Simulation summary

formula  case  method  remark  result
subsurface interstitial S under the Pd(111) surface  1.7 S atoms/nm², most stable site up to 2.15 Å deep  RPBE on rescaled rev-vdW-DF2 geometries  the same calculation in rev-vdW-DF2 missed its lab check on pure metals; a host atom moved far off its site  absorption energy (μ_S = E(H2S) − E(H2), gas-phase references, exothermic negative) -0.22 eV; E − E(S on surface) 1.14 eV
subsurface fluorine occupying an interstitial position in Sc-terminated ScSi(010)  axes c < a < b, 1.7×10¹⁴ F atoms/cm², most stable site 2.15–4.3 Å deep  RPBE on rescaled rev-vdW-DF2 geometries  the same calculation in rev-vdW-DF2 missed its lab check on pure metals  ΔE_abs = E(host + F) + ½ E(H2, gas) − E(host) − E(HF, gas) -0.14 eV; E − E(F on surface) 1.92 eV
interstitial P in the subsurface of Si-terminated tetragonal WSi2(112)  1.2 P/nm², most stable site at depth ≤ 2.15 Å  RPBE on rescaled rev-vdW-DF2 geometries  the same calculation in rev-vdW-DF2 missed its lab check on pure metals; a host atom moved far off its site; metastable, as a structure with a displaced host atom lies over 1 eV lower  reaction energy ΔE for PH3(g) → absorbed P + 3/2 H2(g) (ΔE < 0 exothermic) 3.80 eV; E − E(P on surface) 4.54 eV
interstitial boron impurity just beneath the (110) face of tungsten  B: 1.8 at./nm², strongest-binding site 2.15–4.3 Å deep  BEEF-vdW on rescaled rev-vdW-DF2 geometries  the same calculation in rev-vdW-DF2 missed its lab check on pure metals  reaction energy ΔE for BH3(g) → absorbed B + 3/2 H2(g) (ΔE < 0 exothermic) 1.08 eV; E − E(B on surface) 2.12 eV
subsurface phosphorus occupying an interstitial position in Si-terminated Mo3Si(110)  1.5 P/nm², most stable site at depth ≤ 2.15 Å  RPBE on rescaled rev-vdW-DF2 geometries  the same calculation in rev-vdW-DF2 missed its lab check on pure metals; a host atom moved far off its site; metastable, as a structure with a displaced host atom lies lower  reaction energy ΔE for PH3(g) → absorbed P + 3/2 H2(g) (ΔE < 0 exothermic) 1.95 eV; E − E(P on surface) 2.90 eV
subsurface interstitial S under the ferromagnetic Co(0001) surface  2.1 S atoms/nm², most stable site 2.15 to 4.3 Å deep  RPBE on rescaled rev-vdW-DF2 geometries  the same calculation in rev-vdW-DF2 missed its lab check on pure metals; metastable, as a structure with a displaced host atom lies lower  absorption energy (μ_S = E(H2S) − E(H2), gas-phase references, exothermic negative) 2.75 eV; E − E(S on surface) 4.30 eV
subsurface interstitial N under the stepped Ru(10-15) surface  1.0 N atoms/nm², most stable site up to 2.15 Å deep  RPBE on rescaled rev-vdW-DF2 geometries  the same calculation in rev-vdW-DF2 missed its lab check on pure metals  reaction energy ΔE for NH3(g) → absorbed N + 3/2 H2(g) (ΔE < 0 exothermic) 1.57 eV; E − E(N on surface) 1.70 eV
subsurface B_i below TiN(100)  1.4 B/nm², most stable site at depth ≤ 2.15 Å  r2SCAN+rVV10 on rescaled rev-vdW-DF2 geometries  the same calculation in rev-vdW-DF2 missed its lab check on pure metals  reaction energy ΔE for BH3(g) → absorbed B + 3/2 H2(g) (ΔE < 0 exothermic) 3.23 eV; E − E(B on surface) 2.54 eV
subsurface H_i in CuAl2(001) (θ phase, Al termination)  H: 1.4 at./nm², strongest-binding site 2.15–5 Å deep  rev-vdW-DF2  this method missed its lab check on pure metals  dissociative absorption energy of gaseous H2 per H atom (negative for exothermic uptake) 0.37 eV; E − E(H on surface) 0.43 eV
subsurface boron occupying an interstitial position in Al-terminated Al3Ti(110)  1.4 B/nm², most stable site at depth ≤ 2.15 Å  RPBE on rescaled rev-vdW-DF2 geometries  the same calculation in rev-vdW-DF2 missed its lab check on pure metals  reaction energy ΔE for BH3(g) → absorbed B + 3/2 H2(g) (ΔE < 0 exothermic) -0.27 eV; E − E(B on surface) -0.78 eV
interstitially dissolved B in the subsurface region of CoSi2(110) terminated by Co and Si  B: 1.2 at./nm², strongest-binding site 2.15–4.3 Å deep  RPBE on rescaled rev-vdW-DF2 geometries  the same calculation in rev-vdW-DF2 missed its lab check on pure metals  reaction energy ΔE for BH3(g) → absorbed B + 3/2 H2(g) (ΔE < 0 exothermic) 0.75 eV; E − E(B on surface) 0.77 eV
subsurface interstitial P under the Rh(100) surface  1.7 P atoms/nm², most stable site 2.15 to 4.3 Å deep  BEEF-vdW on rescaled rev-vdW-DF2 geometries  the same calculation in rev-vdW-DF2 missed its lab check on pure metals; a host atom moved far off its site  reaction energy ΔE for PH3(g) → absorbed P + 3/2 H2(g) (ΔE < 0 exothermic) 0.04 eV; E − E(P on surface) 2.74 eV